With LDA, we obtain for the (001) surface of ZrTiO4 (space group C2/m) (7.2 Å film) an electron affinity of 3.40 eV. Calculations on the N_i^{×} defect in Hf2N2S (space group Immm, No. 71) (25-atom supercell) with PBE0@PBE (remark: doubtful) yield a calculated width of the largest electronic gap close to E_F of 1.990 eV. Calculations on a sheet of SnMoS4 (space group Cm) (1 layer) with PBE+D3(BJ) yield a WF of 5.89 eV. Calculations on Li4SrP2 (10-10) (space group R-3m, No. 166) (film thickness 6.1 Å) with PET-OMAD-S (machine-learned potential) yield a surface energy of 0.99 J m⁻². With SCAN, we obtain for alpha-tantalum hemicarbide (10-10) (film thickness 13.4 Å) a WF of 3.68 eV. Calculations on CoCuAl (110) (space group F-43m, No. 216) (film thickness 7.7 Å) with PBEsol yield a surface energy of 0.77 J m⁻². With r²SCAN, we obtain for AlSc2N3 (space group C2/m, No. 12) a cell volume per atom of 10.5 Å^3/atom. Calculations on In3As2Sb (11-20) (space group P3m1, No. 156) (film thickness 8.8 Å) with PBE yield an electron affinity of 3.96 eV. Calculations on TaReS2Te2 (110) (space group Imm2, No. 44) (film thickness 10.2 Å) with r²SCAN (remark: doubtful: it includes the strain energy of another functional's geometry) yield a surface energy of 0.46 J m⁻². Calculations on the Sn_Sb defect in hexagonal sodium antimonide (sublattice concentration 1/6) with BLYP+D3(BJ) yield a total magnetic moment per cell of 0.972 μ_B and a maximum local spin moment of 0.401 μ_B. Calculations on LiAgTaNbO6 (space group R3) with SevenNet-l3i5 (machine-learned potential) yield an elastic modulus C44 of 22.61 GPa, an ω_max(Γ) of the simulation cell of 867.8 cm^-1, a mixing energy relative to Li2TaNbO6 and Ag2TaNbO6 in the R3 structure of 17.78 meV per atom, an isotropic Poisson ratio (VRH) of 0.330, an aggregate compressional wave velocity V_P of 4.522 km s⁻¹ and a S-wave velocity of the polycrystalline material of 2.278 km s⁻¹. Calculations on Nb2SeS3Br4 (space group Cm) with PBE+D3(BJ) yield a hole effective mass (harmonic mean over directions) of 1.855 m₀. With PBEsol, we obtain for the (111) surface of L12 Pt3Zn (space group Pm-3m) (11.2 Å film) a surface energy of 1.71 J m⁻². With revPBE+D3(BJ), we obtain for the Ge_In defect in InAlN2 (space group Pmc21, No. 26) ((001) biaxial strain ε_∥ = +0.8% (ordered-cell indexing), 1 of 8 sublattice sites) a calculated width of the largest electronic gap close to E_F of 1.324 eV and a calculated electronic gap between occupied and empty levels of 0.000 eV. When Al0.5In0.5N (alloy, wurtzite, P63mc) is measured, the optical gap is 2.56 eV (film, sputtered on sapphire, degenerate n-type 10^20-10^21 cm-3, Burstein-Moss shifted). With LDA, we obtain for the (11-20) surface of SrCdSnH2 (space group P3m1) (14.2 Å film) a calculated E_g of 0.24 eV. With LDA, we obtain for the Sn_Ge defect in NaAlGe (space group P4/nmm, No. 129) (sublattice concentration 1/8) a density of states within about 0.4 eV of the Fermi energy of 0.181 states/eV per atom.